We ran GGA-PBEsol on Hg2Mg3Se3Te2 (Cm) and found that its strong-absorption edge at α = 10 × 10⁴ cm⁻¹ is 1.916 eV, its reflectance at 589 nm is 27.96 %, its refractive index at 589 nm is 3.135, its optical extinction coefficient at a wavelength of 589 nm is 0.556, its refractive index at 193 nm is 1.929 and its optical extinction coefficient at a wavelength of 193 nm is 2.072.
When substitutional vanadium on the Ti site in tetragonal AlCo5NbTi (P4/mmm) (1 in every 4 substituted) is calculated with r²SCAN, the substitutional energy is 0.80 eV.
When a neutral vanadium-on-Ti antisite in tetragonal AuTi2V (P4_2/mmc) (32-atom supercell, elemental reference states) is calculated with HSE (remark: doubtful: it includes the strain energy of another functional's geometry), the defect formation energy is 0.38 eV.
We ran vdW-DF-C09 on the (110) surface of Co4Ni (I4/m) (7.7 Å film) and found that its magnetic moment is 1.49 μB per atom.
When Ag substituting for Bi in tetragonal scheelite BiVO4 (I41/a) (1 in 4) is calculated with sX-LDA, the calculated widest band gap in the vicinity of the Fermi level is 2.583 eV and the calculated occupied-unoccupied gap is 0.727 eV.
We ran GGA-PBEsol on substitutional Bi on the Te site (site 2 of 3) in triclinic ordered Cd0.5Hg0.5Se0.5Te0.5 (P1) (1 in every 9 substituted) and found that its calculated occupied-unoccupied gap is 0.000 eV.
We ran r²SCAN on monoclinic Cu2S3Zr (C2/m) and found that its calculated direct gap E_g,dir is 0.713 eV.
When a (11-20)-oriented surface of trigonal BaInO6Te (P312) (10.9 Å thin film) is calculated with r²SCAN, the surface energy per unit area is 1.00 J/m².
When AuCu5 (Cmmm) is calculated with GGA-PBEsol, the electronic DOS in a window of about ±0.2 eV centered on the Fermi energy is 0.296 states/eV per atom.
We ran HSE on rhombohedral AsBa3Be3H3P2 (R3) and found that its crystal density is 4.577 g cm⁻³, its mean NN distance is 1.928 Å, its lattice parameter a is 6.993 Å, its unit cell dimension c is 14.88 Å, its mean separation ⟨d⟩ between phosphorus and its 3 closest neighbors is 2.329 Å and its mean separation ⟨d⟩ between arsenic and its 3 closest neighbors is 2.436 Å.
When hexagonal GeSi2Ta3W3 (P-62m) is calculated with PET-OMat-S (machine-learned potential), the θ_D^el is 363.3 K.
We ran HSE on substitutional Fe on the Ga site (site 1 of 2) in orthorhombic ordered In0.25Ga0.5Al0.25As (Pmm2) (1 in every 8 substituted) and found that its calculated widest band gap in the vicinity of the Fermi level is 0.724 eV, its calculated occupied-unoccupied gap is 0.724 eV, its M_tot per cell is 5 Bohr magnetons and its maximum local spin moment is 3.754 Bohr magnetons.